First-principles data

tetragonal NbRu2Pt (P4/mmm, No. 123); PET-MAD-S 1.6 (machine-learned potential); bulk modulus 250 GPa
Pb2TiS3Se3 (P3m1); DFT (LDA); bulk modulus 42 GPa
Lu2In2S (R-3m); DFT-PBEsol; bulk modulus 67 GPa
ScTiSi (P4/nmm); PET-OMat-S (machine-learned potential); bulk modulus 97 GPa
cubic BaSrGe (F-43m, No. 216); DFT-r2SCAN; bulk modulus 26 GPa
tetragonal WAl (P4/nmm, No. 129); PET-OMAD-S (machine-learned potential); bulk modulus 184 GPa
cubic LaYHgZn (F-43m, No. 216); PET-OMat-S (machine-learned potential); bulk modulus 50 GPa
Pt; DFT-PBEsol; bulk modulus 290 GPa; vs observed: bulk modulus 276 GPa (fcc, 298 K, annealed)
rhombohedral Hg4Cd3Se2Te5 (R3m, No. 160); DFT-PBEsol; bulk modulus 44 GPa
tetragonal LaIrGa3 (I4mm, No. 107); DFT-HSE06; bulk modulus 92 GPa
monoclinic KAgO2 (C2/m, No. 12); DFT-PBEsol; bulk modulus 48 GPa
monoclinic Cd3HgZn2Se6 (Cm, No. 8); PET-OMAD-S (machine-learned potential); bulk modulus 54 GPa
orthorhombic Cd2ZnSeTe2 (Imm2, No. 44); DFT-PBEsol; bulk modulus 47 GPa
tetragonal CuAgHgI4 (I-4, No. 82); GFN1-xTB (tight binding); bulk modulus 14 GPa
rhombohedral In2PbCl6 (R3, No. 146); PET-MAD-S 1.6 (machine-learned potential); bulk modulus 12 GPa
tetragonal CoIrNi4Cu2 (I4/mmm, No. 139); DFT-PBEsol; bulk modulus 223 GPa